amorphous Ga-Zn oxide (Ga:Zn = 5:1), Ga atom (bonded to 5 O; 3.28 Å from the defect) at an O vacancy with one H 2.9 Å away (charge -1; as H on metal; the missing O was bonded to 3 Ga; the metals nearest to the vacant site are Ga at 1.5 Å, Ga at 1.6 Å, Ga at 2.1 Å, Ga at 3.1 Å and Ga at 3.5 Å) / r2SCAN (remark: such values missed their lab check; a learned potential made the glass; metals trap two of the electrons) / ⁷¹Ga NMR quadrupolar coupling parameter C_Q: 21.5 MHz / electric field gradient asymmetry parameter: 0.15
amorphous InGaZnO_x (In/Ga/Zn molar ratio 2/3/1), Ga atom (bonded to 4 O; to 5 O without the defect; 2.77 Å from the defect) at interstitial H (charge -1; as a hydroxyl; nearest metals In at 2.6 Å, Ga at 2.6 Å, In at 2.7 Å, Ga at 2.8 Å and In at 2.8 Å) / r2SCAN (remark: such values missed their lab check; a learned potential made the glass; metals trap two of the electrons, and in HSE06 such forms are almost never as stable as charge +1; includes a lasting rearrangement of the glass) / ⁷¹Ga NMR quadrupolar coupling parameter C_Q: 26.0 MHz / electric field gradient asymmetry parameter: 0.63
amorphous Ga-Zn oxide (Ga:Zn = 1:2), Ga atom (bonded to 4 O; 3.65 Å from the defect) at interstitial H (charge +1; as a hydroxyl; nearest metals Zn at 2.3 Å, Zn at 2.4 Å, Ga at 2.5 Å, Zn at 2.5 Å and Zn at 2.5 Å) / HSE06 on r²SCAN geometries (remark: such values missed their lab check; a learned potential made the glass) / ⁷¹Ga NMR quadrupolar coupling parameter C_Q: -21.3 MHz
amorphous InGaZnO_x (In/Ga/Zn molar ratio 2/1/3), Ga atom (bonded to 4 O at 1.81 to 1.86 Å), defect-free, quenched sample 5 / HSE06 on r²SCAN geometries (remark: such values missed their lab check; a learned potential made the glass) / ⁷¹Ga NMR quadrupolar coupling parameter C_Q: 19.3 MHz
amorphous InGaZnO_x (In/Ga/Zn molar ratio 3/2/1), Ga atom (bonded to 5 O at 1.91 to 1.98 Å), defect-free, quenched sample 3 / r2SCAN (remark: such values missed their lab check; a learned potential made the glass) / ⁷¹Ga NMR quadrupolar coupling parameter C_Q: 24.8 MHz / electric field gradient asymmetry parameter: 0.42
amorphous InGaZnO_x (In/Ga/Zn molar ratio 1/3/6), Ga atom (bonded to 4 O; to 5 O without the defect; 2.22 Å from the defect) at an O vacancy (charge 0; the missing O was bonded to 1 Ga and 3 Zn; nearest metals Zn at 1.5 Å, Ga at 2.2 Å, Zn at 2.4 Å, Zn at 2.6 Å and Ga at 3.1 Å) / LAK on r²SCAN geometries (remark: such values missed their lab check; a learned potential made the glass; it may ionize in a larger cell) / ⁷¹Ga NMR quadrupolar coupling parameter C_Q: 17.6 MHz
Ga$_2$O$_3$ in the amorphous state, Ga atom (bonded to 4 O; 3.74 Å from the defect) at interstitial H (charge -1; as H on metal; nearest metals Ga at 1.6 Å, Ga at 2.5 Å, Ga at 3.0 Å, Ga at 3.2 Å and Ga at 3.3 Å) / r2SCAN (remark: such values missed their lab check; a learned potential made the glass; usually not the lowest form at this charge; includes a lasting rearrangement of the glass) / ⁷¹Ga NMR quadrupolar coupling parameter C_Q: -13.9 MHz / electric field gradient asymmetry parameter: 0.68
non-crystalline InGaZnO$_4$ formed by cooling at 3 kelvin per picosecond, Ga atom (bonded to 4 O; 3.09 Å from the defect) at an O vacancy holding one H (charge -1; as H on metal; the missing O was bonded to 2 In and 1 Zn; nearest metals In at 1.8 Å, In at 1.9 Å, Zn at 2.2 Å, Ga at 3.3 Å and Zn at 3.5 Å) / r2SCAN (remark: such values missed their lab check; a learned potential made the glass; it may ionize in a larger cell; metals trap two of the electrons, and in HSE06 such forms are almost never as stable as charge +1) / ⁷¹Ga NMR quadrupolar coupling parameter C_Q: 15.9 MHz / electric field gradient asymmetry parameter: 0.67
amorphous indium-gallium oxide (1:1 In:Ga), Ga atom (with a share of the trapped electrons; neighbours O at 1.87, 1.97 and 2.04 Å; nearest metal Ga at 2.54 Å; 3.99 Å from the defect) at an O vacancy holding one H (charge -1; as H on metal; the missing O was bonded to 2 In and 2 Ga; nearest metals Ga at 1.9 Å, In at 2.1 Å, In at 2.2 Å, Ga at 2.3 Å and Ga at 3.6 Å) / r2SCAN (remark: such values missed their lab check; a learned potential made the glass; metals trap two of the electrons, and in HSE06 such forms are almost never as stable as charge +1) / ⁷¹Ga NMR quadrupolar coupling parameter C_Q: -29.8 MHz / electric field gradient asymmetry parameter: 0.82
amorphous gallium-zinc oxide (2:1 Ga:Zn), Ga atom (bonded to 4 O; 3.60 Å from the defect) at an O vacancy holding two H (charge 0; as two H on metals; the missing O was bonded to 3 Ga; nearest metals Ga at 1.8 Å, Ga at 2.1 Å, Ga at 2.2 Å, Zn at 3.4 Å and Ga at 3.5 Å) / HSE06 on r²SCAN geometries (remark: such values missed their lab check; a learned potential made the glass) / ⁷¹Ga NMR quadrupolar coupling parameter C_Q: 21.3 MHz
amorphous indium-gallium oxide (1:5 In:Ga), Ga atom (bonded to 4 O; 3.10 Å from the defect) at an O vacancy (charge +2; the missing O was bonded to 2 In and 2 Ga; nearest metals Ga at 1.7 Å, Ga at 2.2 Å, In at 2.5 Å, In at 2.9 Å and Ga at 3.1 Å) / r2SCAN (remark: such values missed their lab check; a learned potential made the glass; includes a lasting rearrangement of the glass; the sign means little, as η is near 1) / ⁷¹Ga NMR quadrupolar coupling parameter C_Q: -32.6 MHz / electric field gradient asymmetry parameter: 0.95
amorphous InGaZnO_x (In/Ga/Zn molar ratio 1/3/2), Ga atom (bonded to 4 O; 3.93 Å from the defect) at an O vacancy holding one H (charge -1; as H on metal; the missing O was bonded to 2 Ga and 1 Zn; nearest metals Ga at 1.5 Å, Ga at 1.6 Å, Zn at 2.0 Å, Ga at 3.5 Å and Zn at 3.5 Å) / LAK on r²SCAN geometries (remark: such values missed their lab check; a learned potential made the glass; metals trap two of the electrons, and in HSE06 such forms are almost never as stable as charge +1) / ⁷¹Ga NMR quadrupolar coupling parameter C_Q: 21.1 MHz
amorphous indium-gallium oxide (1:2 In:Ga), Ga atom (bonded to 4 O; 3.26 Å from the defect) at an O vacancy holding two H (charge 0; as two H on metals; the missing O was bonded to 3 Ga; nearest metals Ga at 1.9 Å, Ga at 2.3 Å, Ga at 2.4 Å, Ga at 2.9 Å and Ga at 3.0 Å) / r2SCAN (remark: such values missed their lab check; a learned potential made the glass; the sign means little, as η is near 1) / ⁷¹Ga NMR quadrupolar coupling parameter C_Q: 22.1 MHz / electric field gradient asymmetry parameter: 0.92
amorphous gallium-zinc oxide (1:1 Ga:Zn), Ga atom (bonded to 4 O; 3.88 Å from the defect) at an O vacancy holding two H (charge 0; as two H on metals; the missing O was bonded to 2 Ga and 1 Zn; nearest metals Ga at 1.7 Å, Ga at 2.0 Å, Zn at 2.4 Å, Zn at 3.0 Å and Zn at 3.3 Å) / LAK on r²SCAN geometries (remark: such values missed their lab check; a learned potential made the glass) / ⁷¹Ga NMR quadrupolar coupling parameter C_Q: 14.5 MHz
amorphous InGaZnO_x (In/Ga/Zn molar ratio 2/1/2), Ga atom (bonded to 4 O; 3.80 Å from the defect) at interstitial H (charge +1; as a hydroxyl; nearest metals Zn at 2.4 Å, Zn at 2.4 Å, In at 2.5 Å, In at 2.6 Å and Ga at 2.7 Å) / HSE06 on r²SCAN geometries (remark: such values missed their lab check; a learned potential made the glass) / ⁷¹Ga NMR quadrupolar coupling parameter C_Q: -17.4 MHz
amorphous InGaZnO_x (In/Ga/Zn molar ratio 1/4/1), Ga atom (with a share of the trapped electrons; neighbours O at 1.88, 1.92 and 2.06 Å; nearest metal Ga at 2.47 Å; 1.7 Å from the defect) at an O vacancy holding one H (charge -1; as H on metal; the missing O was bonded to 2 Ga and 1 Zn; nearest metals Ga at 1.3 Å, Ga at 1.7 Å, Zn at 2.1 Å, Ga at 3.0 Å and Ga at 3.5 Å) / HSE06 on r²SCAN geometries (remark: such values missed their lab check; a learned potential made the glass; metals trap two of the electrons, and in HSE06 such forms are almost never as stable as charge +1) / ⁷¹Ga NMR quadrupolar coupling parameter C_Q: -31.6 MHz / electric field gradient asymmetry parameter: 0.66
amorphous InGaZnO_x (In/Ga/Zn molar ratio 1/2/1), Ga atom (bonded to 4 O; 3.26 Å from the defect) at an O vacancy holding two H (charge +2; as one H on metal and a hydroxyl; the missing O was bonded to 1 In, 1 Ga and 1 Zn; nearest metals Zn at 1.9 Å, Ga at 2.1 Å, In at 2.9 Å, Ga at 3.3 Å and Ga at 3.3 Å) / r2SCAN (remark: such values missed their lab check; a learned potential made the glass) / ⁷¹Ga NMR quadrupolar coupling parameter C_Q: 14.4 MHz / electric field gradient asymmetry parameter: 0.62
amorphous In-Ga oxide (In:Ga = 2:1), Ga atom (bonded to 5 O; 3.14 Å from the defect) at interstitial H (charge -1; as H on metal; nearest metals Ga at 1.7 Å, In at 2.2 Å, In at 2.8 Å, Ga at 2.9 Å and Ga at 3.1 Å) / r2SCAN (remark: such values missed their lab check; a learned potential made the glass; the structure isn't a minimum in HSE06; usually not the lowest form at this charge; the sign means little, as η is near 1) / ⁷¹Ga NMR quadrupolar coupling parameter C_Q: -10.2 MHz / electric field gradient asymmetry parameter: 0.95